{"formula": "cubic indium aluminum arsenide InAl3As4", "sg": "P-43m", "case": "Ti interstitial defect, an ordered alloy", "xc": "r²SCAN", "remark": "the spin is unsure; a lower state may be missing", "m_loc(Ti), q = +1, PAW-sphere projection [μ_B]": 1.86}